First-principles data

Cs4Na2Li2Te3Se [Fmm2] by HSE06 (remark: doubtful: it includes the strain energy of another functional's geometry) => energy of mixing from Cs2NaLiTe2 and Cs2NaLiSe2 in the P-4m2 structure 7.295 meV/atom
LiNaCs$_2$TeSe [I2$_1$2$_1$2$_1$] by HSE06 (remark: doubtful: it includes the strain energy of another functional's geometry) => energy of mixing from Cs2NaLiTe2 and Cs2NaLiSe2 in the P-4m2 structure 10.20 meV/atom